DFT results

At the ωB97X-D3(BJ) level, gaseous Si3Cl8⁻ (doublet, anion of: octachlorotrisilane) shows a smallest silicon-chlorine bond distance of 2.073 angstrom, a r_max(Si–Cl) of 2.103 angstrom and a bond distance R(Si-Si) of 2.359 angstrom.